First-principles data

Compound & Symmetry & System & Method & Remark & Result \\
\hline
t-phase ZrO$_2$ (P42/nmc) with 12.5% Gd (cation-site basis) and 3.12% compensating O vacancies (O-site basis) & - & in-plane lattice fixed to the polar phase's (111) plane at 0% biaxial strain, most stable orientation of this phase, one Zr$_{28}$Gd$_4$O$_{62}$ special quasirandom structure & HSE06 on r²SCAN+rVV10 geometries & the same calculation in r2SCAN+rVV10 missed its lab check; a more distorted form of the stress-free polar phase is lower; the tetragonal cell is distorted, and is tetragonal only on average & energy relative to the polar o-phase (Pca2_1) film -41.0 meV per formula unit \\
aqueous conversion of [Cd(C3H2O4)2(H2O)3]²⁻ (octahedral, singlet, ligand bound by 3 carboxyl O) to [Cd(C3H2O4)2(H2O)]²⁻ (square pyramidal, singlet, ligand bound by 4 carboxyl O) & - & balanced by liquid water; ligand, in any protonation state: malonate & PBE0-D3(BJ)/SMD//B3LYP-D4 with no outer waters & not checked against measurements & standard ΔG at 25 °C -1.1 kJ mol⁻¹ \\
single Au atom adsorbed on clean GaAs(110) & - & - & HSE06//r²SCAN+rVV10 & the same calculation in r2SCAN+rVV10 missed its lab check on barriers & minimum activation energy for surface diffusion by hopping 0.190 eV; hopping diffusion barrier E$_{hop}$ along the next-easiest direction after the easiest 0.867 eV \\
corundum (Al$_2$O$_3$) & - & $\mathrm{Si_{Al}}$–$\mathrm{Ca_{Al}}$, lowest formation energy configuration for each q & r²SCAN & not checked against measurements & min eig(P$_{ij}$), elastic dipole tensor, q = -2, E$_F$ − E$_{VBM}$ = 0 (positive for expansion) 15.0 eV; middle eigenvalue of the elastic dipole tensor, charge state -2, E$_F$ at the valence band maximum (positive for lattice expansion) 43.7 eV; maximum principal elastic dipole, charge -2, E$_F$ − E$_{VBM}$ = 0 (positive for expansion) 48.2 eV \\
hexagonal NbN & P$\bar{6}$m2 & vacancy-mediated Bi diffusion, on the N sublattice, in a pair with one N vacancy & RPBE on r²SCAN geometries & the same calculation in r2SCAN missed its lab check; an upper bound & extrinsic diffusion activation energy (fixed vacancy concentration) 3.19 eV \\
freestanding HfO$_2$ membrane with (110) faces and 6 cation layers, derived from the tetragonal P42/nmc polymorph & - & indexed with a = 3.6 Å, b = 3.6 Å, c = 5.2 Å, coverage of 1 NH$_3$ per 26 Å² on each surface & one-shot HSE06 on r²SCAN+rVV10 orbitals and geometries & not checked against measurements; it may have no barrier to the lower form; only metastable & surface energy γ (mean of both faces, relative to the crystal and free NH3 at 0 K) 1.21 J m-2; ΔE vs. bulk m-phase (P21/c) and free NH$_3$ at 0 K 483.9 meV per cation \\
6-layer stack of H-MoTe2 in AbA BcB CaC AbA BcB CaC stacking & - & stacking sequence read from the bottom up, capital letters denote anions & optB86b-vdW & not checked against measurements; sensitive to the choice of valence shells & interlayer binding energy per interface 24.96 meV Å⁻² \\
the reaction Mo(NH3)(CO)5* → Mo(NH2)(CO)5* + H* on Mo/N-terminated β-Mo2N(001) & - & - & optB88-vdW//rev-vdW-DF2 & this method puts whole depositions too far uphill & ΔE$_{rxn}$ (species adsorbed separately) 0.18 eV \\